Computed values

| compound | space group | system | method | remark | total magnetic moment per cell [Bohr magnetons] | highest spin moment of any atom [Bohr magnetons] |
|---|---|---|---|---|---|---|
| sodium tin fluoride (Na<sub>2</sub>SnF<sub>6</sub>) | P-31m, No. 162 | oxygen on the fluorine site, substitution level 1/36 | LDA | - | 1 | 0.944 |
| magnesium cadmium zinc selenide (MgCd<sub>2</sub>ZnSe<sub>4</sub>) | P-42m, No. 111 | neutral missing zinc atom, supercell size: 32 atoms | DSH | doubtful | 0.250 | 0.039 |